When interstitial C near the interface of SiO2 on the polar faces of 4H-SiC (6.8 Å deep in the 4H-SiC from interface 1, Si face (0001) in contact with SiO2, bonds to 1 C + 2 Si in charge state +2, to 1 C + 3 Si in charge state -2) is calculated with hybrid DFT (HSE06) (remark: one site in one model), the net spin polarization N↑ − N↓ in charge state +2 is 0.00 μ_B, the shortest bond distance from the C atom, to a neighboring C, charge state +2 is 1.257 Å and the atomic charge of C in the intrinsic atomic orbital basis, charge state +2 is -0.27 e.